{"formula": "CuNb12Pb3", "sg": "Fm-3", "xc": "optPBE-vdW", "remark": "doubtful: it includes the strain energy of another functional's geometry", "formation energy referenced to the Pm-3n phases of Nb3Cu and Nb3Pb [meV atom⁻¹]": 24.72}